When Sb<sub>4</sub>TeSe<sub>3</sub>Cl<sub>4</sub> (space group No. 156) (biaxially strained by -0.8% in the (0001) plane) is calculated with HSE06+D3, the strain normal to the (0001) plane is 0.599 %.

We ran GGA-PBEsol on CsRbZn<sub>2</sub>Bi<sub>2</sub> (space group No. 99) and found that its bulk modulus is 17 GPa.

When Sr<sub>2</sub>ZrPbO<sub>6</sub> (space group No. 14) is calculated with HSE06 hybrid DFT, the median energy of the optical transitions is 9.266 eV.

We ran DFT-LDA on ordered PtSe<sub>1.2</sub>Te<sub>0.8</sub> (space group No. 164) (remark: doubtful: it includes the strain energy of another functional's geometry) and found that its formation energy is -0.38 eV/atom.

We ran r²SCAN+D3(BJ) on HfTaTeSSe<sub>2</sub> (space group No. 12) (biaxially strained by -1.6% in the (010) plane) and found that its density of states within about 0.4 eV of the Fermi level is 0.369 states/eV per atom, its energy relative to the unstrained cell is 3.513 meV/atom and its mean in-plane stress, positive in tension is -1.407 GPa.

When ordered Hg<sub>0.5</sub>Zn<sub>0.5</sub>S (space group No. 160) is calculated with r2SCAN meta-GGA, the hole mass (harmonic mean over directions) is 0.261 m_e.

We ran SCAN+rVV10 on NbO<sub>2</sub> (niobium dioxide) (space group No. 42) and found that its density of states within about 0.2 eV of the Fermi level is 0.463 states/eV per atom and its mean Fermi velocity is 2.879 10⁵ m/s.

We ran GGA-PBEsol on AuIn<sub>3</sub>P<sub>2</sub>Te<sub>2</sub> (space group No. 115) and found that its density is 6.174 g/cm³, its mean distance to the nearest neighbour is 2.616 Å, its lattice constant a is 4.316 Å, its lattice constant c is 12.40 Å and its mean distance from the Au site to its 4 nearest neighbours is 2.685 Å.

We ran GGA-PBEsol on LaZrC2 (space group R-3m) and found that its formation energy is -0.17 eV/atom.

When C<sub>2</sub>H<sub>6</sub>S<sub>2</sub> (space group No. 19) (sheared by +3% between the [100] and [010] axes) is calculated with HISS, the calculated band gap is 5.93 eV.

When Nb5Ir4Pd (space group P4/mmm) is calculated with PET-MAD-S 1.6 (machine-learned potential), the volume is 16.0 Å³/atom.

We ran mBEEF on Ba<sub>4</sub>Ru<sub>2</sub>SO<sub>7</sub> (space group No. 12) (remark: doubtful: it includes the strain energy of another functional's geometry) and found that its formation energy is -2.04 eV/atom.

We ran DFT-LDA on PbSnS<sub>2</sub> (space group No. 38) (remark: doubtful: it includes the strain energy of another functional's geometry) and found that its formation energy is -0.56 eV/atom.

We ran MEAM (force field) on Ca (calcium) (space group No. 139) (remark: doubtful) and found that its shear modulus (Hill average) is 14.63 GPa, its Young's modulus (Hill average) is 34.60 GPa, its elastic constant C11 is 29.72 GPa, its elastic constant C12 is 12.34 GPa, its elastic constant C44 is 20.75 GPa and its Poisson's ratio (Hill average) is 0.182. As measured, Ca (Fm-3m) has a shear modulus of 7.35 GPa and a Young's modulus of 20.7 GPa. As measured, Ca (fcc, Fm-3m) has a Poisson's ratio of 0.31 (polycrystal, derived from measured elastic moduli).

We ran vdW-DF-C09 on Ta<sub>2</sub>WB<sub>6</sub> (space group No. 166) (uniaxial strain ∥ [11-20]: +1%) and found that its density of states within about 0.2 eV of the Fermi level is 0.372 states/eV per atom.

We ran GGA-PBEsol on Y<sub>5</sub>CSe<sub>4</sub> (space group No. 87) and found that its formation energy is -1.62 eV/atom.